- PdPb3 (Cmce): DFT-r2SCAN heat of formation -0.2 eV per atom
- KMnMoCl6 (Pmc21): r2SCAN+U+rVV10 heat of formation -1.6 eV per atom
- LaRhTe (P63mc): DFT-r2SCAN heat of formation -1.3 eV per atom
- Cs2AgMoF6 (Fm-3m): r2SCAN+U heat of formation -2.6 eV per atom